{"formula": "W4SeS2Te5", "sg": "Cm", "xc": "PET-OMat-S (machine-learned potential)", "remark": "doubtful: it includes the strain energy of another functional's geometry", "enthalpy of mixing ΔH_mix from the Cm end members W₄Se₃Te₅ and W₄S₃Te₅ [meV per atom]": 0.572}